DFT results

Q: What does revPBE0 give for B3 BeTe (under +2.25% shear between [110] and [001])?
A: The calculated minimum vertical band gap is 4.958 eV, the strain energy per atom is 1.892 meV per atom and the stress in shear is 1.167 GPa.
Experimentally, unstrained BeTe (F-43m) has a smallest direct gap of 4.1 eV (298 K).

Q: What does HSE12s give for GaAl3PAs3 (Cm) (on the lattice of GaAl3PSb3)?
A: The calculated minimum vertical band gap is 1.197 eV.

Task: estimate the r2SCAN+SOC result for MgZn4S3Te2 (R3m).
Answer: calculated minimum vertical band gap 0.555 eV

Task: estimate the HSE06 result for SrCoO<sub>6</sub>Br (P312, #149).
Answer: calculated minimum vertical band gap 3.675 eV

Task: estimate the HSE06 result for ordered In<sub>0.5</sub>Ga<sub>0.5</sub>F<sub>3</sub> (R-3, #148).
Answer: calculated minimum vertical band gap 7.069 eV

Task: estimate the evGW0@r2SCAN result for YAuSe<sub>2</sub> (R-3m, #166) (cell parameters taken from YAuS<sub>2</sub>).
Answer: calculated minimum vertical band gap 3.441 eV

Task: estimate the LDA result for CdBe<sub>6</sub>S<sub>7</sub> (R3m, #160).
Answer: calculated minimum vertical band gap 1.690 eV

Task: estimate the AK13 result for Al3PAs2 (P63mc) (-3% uniaxial strain along [1-100], other dimensions held).
Answer: calculated minimum vertical band gap 3.017 eV

Task: estimate the HSE06+D3(BJ) result for 3R-MoSe2 (R3m) (+2.4% biaxial strain in the (0001) plane, other dimensions held).
Answer: calculated minimum vertical band gap 1.643 eV
Experiment gives unstrained MoSe2 (P63/mmc) a smallest direct gap of 1.55 eV (single crystal, 300 K, A exciton transition energy, exciton binding not added, piezoreflectance).

Task: estimate the B3LYP result for 2H-SiC (under +3% shear between [1-100] and [0001]).
Answer: calculated minimum vertical band gap 5.770 eV
Experimentally, unstrained SiC (cubic, F-43m) has a smallest direct gap of 6.0 eV (300 K).

Task: estimate the HSE06 result for LuNbO<sub>4</sub> (Cmcm, #63).
Answer: calculated minimum vertical band gap 5.839 eV

Task: estimate the LDA result for NaSbSSe (R3m, #160) (cell parameters taken from NaIrSSe).
Answer: calculated minimum vertical band gap 0.697 eV